Simulation summary

K3OCl (space group Pnma) was studied in hybrid DFT (HSE06), where its computed Eg^dir equals 2.42 eV and its computed band gap with SOC equals 2.41 eV.

Within hybrid DFT (HSE06), Tl2Rh2PuO6 (space group C2/m) is found to have a computed bandgap of 1.44 eV.

RbZnCrCl6 (space group P312) was studied in r2SCAN+U+rVV10, where its formation energy equals -1.58 eV per atom.

BaBiCoO4 (space group P-1) was studied in hybrid DFT (HSE06), where its computed Eg^dir equals 3.64 eV and its computed band gap with SOC equals 3.61 eV.